First-principles data

r2SCAN+rVV10 predicts that 1T-Nb2CS2 (P-3m1) has a heat of formation of -1.05 eV per atom.
r2SCAN+U predicts that FeOF (P-6m2) has a heat of formation of -2.02 eV per atom.